{"formula": "ZnBeGe2As4", "sg": "#121", "xc": "HISS", "calculated direct band gap [eV]": 1.032}
{"formula": "BaCuAs", "sg": "P-6m2", "case": "on the lattice of BaPdAs", "xc": "HSE06 hybrid DFT", "softest optical mode frequency at q = 0 (negative if unstable) [cm-1]": 88.19}
{"formula": "Rb2Sb2STeSe2", "sg": "#1", "xc": "HSE06 hybrid DFT", "remark": "doubtful: it includes the strain energy of another functional's geometry", "ΔH_mix relative to Rb2Sb2SSe3 (P1) and Rb2Sb2STe3 (P1) [meV per atom]": 6.670}
{"formula": "SnPb2CaTe4", "sg": "#123", "xc": "optB88-vdW", "atomic volume [Å³ per atom]": 34}
{"formula": "La6As2PSb3", "sg": "C2/m", "xc": "HSE12", "density of states N(E) averaged over approximately EF ± 0.4 eV [states/eV per atom]": 0.071}
{"formula": "Ti2Rh", "sg": "I4/mmm", "case": "-3.6% biaxial strain in the (001) plane", "xc": "SG4", "remark": "without LO-TO splitting", "maximum zone-center phonon frequency (no LO-TO splitting) [cm-1]": 353}
{"formula": "IrCsRb2Cl6", "sg": "#87", "xc": "HSE06 hybrid DFT", "heat of formation [eV atom⁻¹]": -1.5}
{"formula": "Al2In2PSb2As", "sg": "#5", "xc": "PET-OMAD-S (machine-learned potential)", "Voigt–Reuss–Hill shear modulus [GPa]": 26.55, "isotropic Young's modulus in the Voigt–Reuss–Hill (VRH) scheme [GPa]": 68.70, "νH": 0.294, "calculated Vickers hardness (empirical relation) [GPa]": 4.009, "speed of sound (longitudinal, polycrystalline) [km/s]": 4.366, "transverse wave speed cT in a polycrystalline solid [km/s]": 2.359}
{"formula": "Pt2P3N", "sg": "P21", "case": "-4.5% uniaxial strain along [010], other dimensions held", "xc": "r2SCAN meta-GGA", "strain energy [meV per atom]": 40.41, "tension-positive uniaxial stress [GPa]": -21.58}
{"formula": "W2Hf2CN2", "sg": "#44", "xc": "r2SCAN meta-GGA", "calculated density [g/cm^3]": 14.92, "nearest-neighbor distance averaged over all atoms [Å]": 2.172, "unit-cell edge length a [Å]": 4.371, "b-axis lattice constant [Å]": 4.432, "unit cell dimension c [Å]": 8.785, "average first-shell bond length around the W site [Å]": 2.217}
{"formula": "In2ZnCu", "sg": "#194", "xc": "HSEsol", "atomic volume [Å³ per atom]": 19}
{"formula": "MgAl2GeN4", "sg": "I-42m", "xc": "r2SCAN meta-GGA", "remark": "doubtful", "hole effective mass (harmonic mean over directions) [mₑ]": 0.744}
{"formula": "ScSbO4", "sg": "P2/c", "xc": "vdW-DF3-opt1", "electron effective mass m* [mₑ]": 0.50}
{"formula": "GeSi5C5Sn", "sg": "#156", "case": "under 20 GPa", "xc": "r2SCAN meta-GGA", "remark": "without LO-TO splitting", "maximum zone-center phonon frequency (no LO-TO splitting) [cm-1]": 983}
{"formula": "InAl4AsSb4", "sg": "R3m", "xc": "r2SCAN meta-GGA", "softest optical mode frequency at q = 0 (negative if unstable) [cm-1]": 32.30}
{"formula": "Hg2Pb3SSe4", "sg": "#160", "case": "in the Cd3Hg2SSe4 lattice", "xc": "r2SCAN meta-GGA", "remark": "without LO-TO splitting", "maximum zone-center phonon frequency (no LO-TO splitting) [cm-1]": 241}
{"formula": "L12 Fe3Ge", "case": "-3% uniaxial deformation along [111]", "measured": "unstrained Fe3Ge (cubic, Pm-3m): saturation moment per atom 1.65 μB", "xc": "BEEF-vdW", "magnetic moment per atom [μB/atom]": 1.6}
{"formula": "Sc2PtPd", "sg": "Fm-3m", "xc": "HSE06 hybrid DFT", "atomic volume [Å³ per atom]": 18}
{"formula": "CuAu3", "sg": "#221", "case": "-4.5% uniaxial deformation along [111]", "xc": "r2SCAN+D3(BJ)", "remark": "doubtful", "density of states N(E) averaged over approximately EF ± 0.2 eV [states/eV per atom]": 0.278, "mean carrier speed at the Fermi energy [10⁵ m/s]": 9.768, "strain energy [meV per atom]": 12.88}
{"formula": "CsSeO4", "sg": "P-1", "xc": "DFT (PBEsol)", "compression modulus [GPa]": 10}
{"formula": "Sr2ZnPbS4", "sg": "P2/m", "xc": "PET-OMAD-S (machine-learned potential)", "remark": "without LO-TO splitting", "maximum zone-center phonon frequency (no LO-TO splitting) [cm-1]": 290}
{"formula": "SbRh3", "sg": "#221", "case": "(001) plane strained biaxially by +2.4%", "xc": "PBEsol+SOC", "atomic volume [Å³ per atom]": 15}
{"formula": "Zr2SnS2Se4", "sg": "P3m1", "xc": "rVV10", "remark": "doubtful: the gap is so narrow that the bands may be inverted", "electron effective mass m* [mₑ]": 0.47}
{"formula": "AlGa3NAs3", "sg": "#6", "case": "(001) plane strained biaxially by +0.5%", "xc": "GFN1-xTB (tight binding)", "strain energy [meV per atom]": 0.404, "mean in-plane stress (negative in compression) [GPa]": 0.624}